| formula | symmetry | system | functional | result |
|---|---|---|---|---|
| Hf4PtPd | P4/mmm | - | PBEsol+DMFT | largest lasting moment of a d shell in the paramagnet 0.018 μB; largest instantaneous moment of a d shell 0.807 μB; mass enhancement of the quasiparticles 1.004 |
| tetragonal CoNiAl₂ | P4/mmm, no. 123 | - | PBEsol+DMFT | largest lasting moment of a d shell in the paramagnet 0.336 μB; largest instantaneous moment of a d shell 1.345 μB; mass enhancement of the quasiparticles 1.502 |
| orthorhombic cobalt arsenic sulfide (CoAsS) | Pmn2₁, no. 31 | +3.6% shear strain between [010] and [001] | PBEsol+DMFT | largest lasting moment of a d shell in the paramagnet 0.039 μB; largest instantaneous moment of a d shell 1.323 μB |
| tetragonal MoAu₂Ag | P4/mmm, no. 123 | - | PBEsol+DMFT | largest lasting moment of a d shell in the paramagnet 0.182 μB; largest instantaneous moment of a d shell 1.816 μB; mass enhancement of the quasiparticles 1.121 |
| orthorhombic Pd₂Au | Immm, no. 71 | - | PBEsol+DMFT | largest lasting moment of a d shell in the paramagnet 0.093 μB; largest instantaneous moment of a d shell 0.670 μB; mass enhancement of the quasiparticles 1.152 |
| D022 titanium trialuminide | - | - | PBEsol+DMFT | largest lasting moment of a d shell in the paramagnet 0.151 μB; largest instantaneous moment of a d shell 1.669 μB; mass enhancement of the quasiparticles 1.138 |
| hexagonal trinickel nitride (Ni₃N) | P6₃22, no. 182 | -1.2% biaxial strain in the (10-10) plane | PBEsol+DMFT | largest lasting moment of a d shell in the paramagnet 0.085 μB; largest instantaneous moment of a d shell 1.072 μB; mass enhancement of the quasiparticles 1.523 |
| tetragonal Co₂ZrGe₂ | I4/mmm, no. 139 | - | PBEsol+DMFT | largest lasting moment of a d shell in the paramagnet 0.190 μB; largest instantaneous moment of a d shell 1.392 μB; mass enhancement of the quasiparticles 1.322 |
| orthorhombic BaRhSi₃ | Fmm2, no. 42 | - | PBEsol+DMFT | largest lasting moment of a d shell in the paramagnet 0.020 μB; largest instantaneous moment of a d shell 1.115 μB; mass enhancement of the quasiparticles 1.024 |
| cubic ZrMnCoGe | F-43m, no. 216 | - | PBEsol+DMFT | largest lasting moment of a d shell in the paramagnet 0.404 μB; largest instantaneous moment of a d shell 1.884 μB; mass enhancement of the quasiparticles 1.413 |
| orthorhombic CoNi₄ | Immm, no. 71 | - | PBEsol+DMFT | largest lasting moment of a d shell in the paramagnet 1.226 μB; largest instantaneous moment of a d shell 1.744 μB; mass enhancement of the quasiparticles 2.522 |
| cubic Mo₃W | Pm-3n, no. 223 | on the lattice of Ta3W | PBEsol+DMFT | largest lasting moment of a d shell in the paramagnet 0.074 μB; largest instantaneous moment of a d shell 1.778 μB; mass enhancement of the quasiparticles 1.091 |
| monoclinic TiNb₃B₄ | Cm, no. 8 | - | PBEsol+DMFT | largest lasting moment of a d shell in the paramagnet 0.056 μB; largest instantaneous moment of a d shell 1.690 μB; mass enhancement of the quasiparticles 1.085 |
| tetragonal CoFeSb | P4/nmm, no. 129 | - | PBEsol+DMFT | largest lasting moment of a d shell in the paramagnet 1.946 μB; largest instantaneous moment of a d shell 2.408 μB |
| C15 NbCo2 | Fd-3m | - | PBEsol+DMFT | largest lasting moment of a d shell in the paramagnet 0.250 μB; largest instantaneous moment of a d shell 1.755 μB; mass enhancement of the quasiparticles 1.395 |
| tetragonal V₃W | P4/mmm, no. 123 | - | PBEsol+DMFT | largest lasting moment of a d shell in the paramagnet 0.392 μB; largest instantaneous moment of a d shell 1.919 μB; mass enhancement of the quasiparticles 1.284 |
| PdCoO₂ delafossite | - | +2.4% shear strain between [11-20] and [0001] | PBEsol+DMFT | largest lasting moment of a d shell in the paramagnet 0.064 μB; largest instantaneous moment of a d shell 1.033 μB; mass enhancement of the quasiparticles 1.222 |
| tetragonal Y₂PdAg | P4/mmm, no. 123 | -1% biaxial strain in the (110) plane | PBEsol+DMFT | largest lasting moment of a d shell in the paramagnet 0.000 μB; largest instantaneous moment of a d shell 0.748 μB; mass enhancement of the quasiparticles 1.004 |
| VW | Fd-3m | -0.75% biaxial strain in the (111) plane | PBEsol+DMFT | largest lasting moment of a d shell in the paramagnet 0.194 μB; largest instantaneous moment of a d shell 1.848 μB; mass enhancement of the quasiparticles 1.197 |
| rock-salt niobium(IV) carbide | Fm-3m, no. 225 | +3.6% shear strain between [110] and [001] | PBEsol+DMFT | largest lasting moment of a d shell in the paramagnet 0.066 μB; largest instantaneous moment of a d shell 1.655 μB; mass enhancement of the quasiparticles 1.056 |
| orthorhombic ScRhNiIn | Imm2, no. 44 | - | PBEsol+DMFT | largest lasting moment of a d shell in the paramagnet 0.121 μB; largest instantaneous moment of a d shell 1.155 μB; mass enhancement of the quasiparticles 1.230 |
| trigonal MgLaNi₂P₂ | P-3m1, no. 164 | -1% biaxial strain in the (11-20) plane | PBEsol+DMFT | largest lasting moment of a d shell in the paramagnet 0.066 μB; largest instantaneous moment of a d shell 0.948 μB; mass enhancement of the quasiparticles 1.208 |
| tetragonal CoTiNi₂N | P4/mmm, no. 123 | on the lattice of CoPtNi2N | PBEsol+DMFT | largest lasting moment of a d shell in the paramagnet 0.441 μB; largest instantaneous moment of a d shell 1.635 μB; mass enhancement of the quasiparticles 1.550 |
| tetragonal Rh₂ZnAl | P4/mmm, no. 123 | - | PBEsol+DMFT | largest lasting moment of a d shell in the paramagnet 0.017 μB; largest instantaneous moment of a d shell 1.094 μB; mass enhancement of the quasiparticles 1.104 |